Calculated properties

compound	space group	system	functional	remark	result
Zr6SiAs2	#189	-	PET-OMAD-S (machine-learned potential)	-	lowest optical-branch frequency at the BZ center (negative for an imaginary mode) 93.54 1/cm
Ga4Al3InAs6Bi2	Cm	-	TASK	-	orientationally averaged effective hole mass (harmonic average) 0.140 m_0
Hf3Ta3Si4	#38	-	PET-OMat-S (machine-learned potential)	-	lowest optical-branch frequency at the BZ center (negative for an imaginary mode) 88.67 1/cm
CeRuAsO	#129	-	rev-vdW-DF2	doubtful: it includes the strain energy of another functional's geometry	formation energy per atom -1.92 eV atom⁻¹
brannerite-type ZnV2O6	-	-1% uniaxial strain along [001]	DFT (PBEsol)	-	orientationally averaged effective hole mass (harmonic average) 1.219 m_0
Y3Pd2In3	#189	-2.4% biaxial strain in the (0001) plane	HSEsol	doubtful	mean density of states in a window of roughly ±0.2 eV centred on EF 0.487 states/eV per atom; E_strain 11.84 meV/atom
C22H24S2	#2	at 1 GPa	HSE06+D3	-	theoretical Eg 3.44 eV
As2NbTe3	P-3m1	-	r2SCAN+rVV10	-	formation energy per atom 0.16 eV atom⁻¹